Simulation summary

Within DFT (r2SCAN), Y₈PtSe₄S₃ (R3̄m) is found to have a Fermi-level DOS including spin-orbit effects of 0.28 per eV per atom.